amorphous InGaZnO4 of low density (5.24 g/cm³), Zn atom (neighbours O at 1.80, 1.89 and 2.10 Å; nearest metal Ga at 2.63 Å; 2.49 Å from the defect) at an O vacancy (charge +2; the missing O was bonded to 2 Ga and 2 Zn; nearest metals Zn at 1.8 Å, Zn at 2.5 Å, Ga at 2.5 Å, Ga at 2.6 Å and Zn at 3.5 Å) by r2SCAN ΔSCF (remark: not checked against measurements; a learned potential made the glass; includes a lasting rearrangement of the glass; without the cell's charged background, about 0.2 eV higher per unit of positive charge) → XPS chemical shift ΔEb of the Zn 2p level relative to its mean in the defect-free film 0.92 eV